formula	space group	system	theory	result
Nb4InSnC2	P-6m2	-	DFT-HSE06	c33 286.6 GPa; c44 111.4 GPa; ν (Hill average) 0.257; longitudinal sound velocity v_l (polycrystalline) 6.099 km s⁻¹; polycrystalline transverse sound velocity 3.488 km s⁻¹; Debye temperature from elastic wave velocities 461.4 K
FrK2Ag3Sb2	R-3m	-	DFT-PBEsol	c33 33.28 GPa; c44 15.90 GPa; ν (Hill average) 0.261; longitudinal sound velocity v_l (polycrystalline) 2.574 km s⁻¹; polycrystalline transverse sound velocity 1.463 km s⁻¹; Debye temperature from elastic wave velocities 152.8 K
rhombohedral Lu6MoO12	R-3	-	DFT-HSE06	c33 286.4 GPa; c44 82.02 GPa; ν (Hill average) 0.308; longitudinal sound velocity v_l (polycrystalline) 5.283 km s⁻¹; polycrystalline transverse sound velocity 2.781 km s⁻¹; Debye temperature from elastic wave velocities 395.6 K
Hf5Zn2Al	I4/mmm	on the lattice of Ti5Zn2Al	DFT-PBEsol	c33 278.3 GPa; c44 133.9 GPa; ν (Hill average) 0.340; longitudinal sound velocity v_l (polycrystalline) 4.830 km s⁻¹; polycrystalline transverse sound velocity 2.379 km s⁻¹; Debye temperature from elastic wave velocities 319.1 K
Sc2FeAlC	P4/mmm	-	DFT-HSE06	c33 383.6 GPa; c44 96.32 GPa; ν (Hill average) 0.226; longitudinal sound velocity v_l (polycrystalline) 7.969 km s⁻¹; polycrystalline transverse sound velocity 4.741 km s⁻¹; Debye temperature from elastic wave velocities 636.1 K
tetragonal ordered Zr0.5Ti0.5PdSi	P-4m2	-	DFT-HSE06	c33 214.4 GPa; c44 84.16 GPa; ν (Hill average) 0.318; longitudinal sound velocity v_l (polycrystalline) 6.146 km s⁻¹; polycrystalline transverse sound velocity 3.173 km s⁻¹; Debye temperature from elastic wave velocities 407.5 K
rhombohedral InGa3Al3As7	R3m	lattice parameters set to InGa3Al3P7 values	DFT-PBEsol	c33 182.7 GPa; c44 32.41 GPa; ν (Hill average) 0.343; longitudinal sound velocity v_l (polycrystalline) 5.517 km s⁻¹; polycrystalline transverse sound velocity 2.696 km s⁻¹; Debye temperature from elastic wave velocities 326.9 K
hexagonal Sc2PBi	P6_3/mmc	-	DFT-r2SCAN	c33 127.4 GPa; c44 65.95 GPa; ν (Hill average) 0.288; longitudinal sound velocity v_l (polycrystalline) 4.672 km s⁻¹; polycrystalline transverse sound velocity 2.548 km s⁻¹; Debye temperature from elastic wave velocities 299.1 K
La2RhCuB2N2	P-4m2	-	DFT-HSE06	c33 236.5 GPa; c44 68.39 GPa; ν (Hill average) 0.309; longitudinal sound velocity v_l (polycrystalline) 5.683 km s⁻¹; polycrystalline transverse sound velocity 2.988 km s⁻¹; Debye temperature from elastic wave velocities 415.8 K
tetragonal ordered In0.8Ga0.2P0.8As0.2	I-4m2	-	DFT-PBEsol	c33 97.23 GPa; c44 43.47 GPa; ν (Hill average) 0.286; empirically estimated Vickers hardness 5.057 GPa; longitudinal sound velocity v_l (polycrystalline) 4.787 km s⁻¹; polycrystalline transverse sound velocity 2.621 km s⁻¹
InGaAl5P7	R3m	-	DFT-HSE06	c33 172.8 GPa; c44 42.90 GPa; ν (Hill average) 0.263; empirically estimated Vickers hardness 7.375 GPa; longitudinal sound velocity v_l (polycrystalline) 7.111 km s⁻¹; polycrystalline transverse sound velocity 4.035 km s⁻¹
trigonal CaSn2S3	P-3m1	-	DFT-HSE06	c33 94.34 GPa; c44 46.32 GPa; ν (Hill average) 0.259; longitudinal sound velocity v_l (polycrystalline) 4.976 km s⁻¹; polycrystalline transverse sound velocity 2.838 km s⁻¹; Debye temperature from elastic wave velocities 323.5 K
hexagonal SrLiP	P6_3/mmc	lattice parameters set to SrLiAs values	DFT-r2SCAN	c33 64.63 GPa; c44 32.77 GPa; ν (Hill average) 0.147; longitudinal sound velocity v_l (polycrystalline) 5.218 km s⁻¹; polycrystalline transverse sound velocity 3.355 km s⁻¹; Debye temperature from elastic wave velocities 381.1 K
ScAuHg	P4/mmm	-	DFT-r2SCAN	c33 145.0 GPa; c44 37.72 GPa; ν (Hill average) 0.370
Sr3Ta2ZrO9	P-3m1	-	DFT-PBEsol	c33 258.4 GPa; c44 117.3 GPa; ν (Hill average) 0.307; longitudinal sound velocity v_l (polycrystalline) 6.423 km s⁻¹; polycrystalline transverse sound velocity 3.388 km s⁻¹; Debye temperature from elastic wave velocities 475.6 K
hexagonal Sc2AsTe	P6_3/mmc	-	DFT-PBEsol	c33 140.9 GPa; c44 73.47 GPa; ν (Hill average) 0.234; longitudinal sound velocity v_l (polycrystalline) 5.275 km s⁻¹; polycrystalline transverse sound velocity 3.110 km s⁻¹; Debye temperature from elastic wave velocities 366.3 K
tetragonal CdLa5S8	I-4	-	DFT-PBEsol	c33 137.9 GPa; c44 28.00 GPa; ν (Hill average) 0.316; longitudinal sound velocity v_l (polycrystalline) 4.533 km s⁻¹; polycrystalline transverse sound velocity 2.350 km s⁻¹; Debye temperature from elastic wave velocities 276.4 K
tetragonal ordered AgBr0.5I0.5	P4/mmm	lattice parameters set to Na2BrI values	DFT (LDA)	c33 25.68 GPa; c44 11.00 GPa; ν (Hill average) 0.400; longitudinal sound velocity v_l (polycrystalline) 2.183 km s⁻¹; polycrystalline transverse sound velocity 0.890 km s⁻¹; Debye temperature from elastic wave velocities 99.05 K
rhombohedral CaPt4In2Sn	R-3m	-	DFT-PBEsol	c33 143.4 GPa; c44 6.09 GPa; ν (Hill average) 0.453; longitudinal sound velocity v_l (polycrystalline) 3.257 km s⁻¹; polycrystalline transverse sound velocity 0.953 km s⁻¹; Debye temperature from elastic wave velocities 122.8 K
hexagonal TiMo2AlC2	P6_3/mmc	-	DFT-HSE06	c33 397.8 GPa; c44 169.8 GPa; ν (Hill average) 0.271; longitudinal sound velocity v_l (polycrystalline) 7.875 km s⁻¹; polycrystalline transverse sound velocity 4.411 km s⁻¹; Debye temperature from elastic wave velocities 640.8 K
Al2SbBi	P-4m2	-	DFT (LDA)	c33 76.04 GPa; c44 35.36 GPa; ν (Hill average) 0.271; longitudinal sound velocity v_l (polycrystalline) 4.069 km s⁻¹; polycrystalline transverse sound velocity 2.280 km s⁻¹; Debye temperature from elastic wave velocities 242.8 K
tetragonal Ru2CoNiAl4	P4mm	-	DFT-r2SCAN	c33 350.7 GPa; c44 128.9 GPa; ν (Hill average) 0.254; longitudinal sound velocity v_l (polycrystalline) 7.077 km s⁻¹; polycrystalline transverse sound velocity 4.067 km s⁻¹; Debye temperature from elastic wave velocities 580.1 K
tetragonal Ti4NiAg	P4/mmm	-	DFT-PBEsol	c33 167.2 GPa; c44 83.25 GPa; ν (Hill average) 0.316; longitudinal sound velocity v_l (polycrystalline) 5.790 km s⁻¹; polycrystalline transverse sound velocity 3.005 km s⁻¹; Debye temperature from elastic wave velocities 402.6 K
trigonal Zr7W6O30	P3	-	DFT-PBEsol	c33 175.4 GPa; c44 76.23 GPa; ν (Hill average) 0.257; longitudinal sound velocity v_l (polycrystalline) 5.461 km s⁻¹; polycrystalline transverse sound velocity 3.125 km s⁻¹; Debye temperature from elastic wave velocities 430.3 K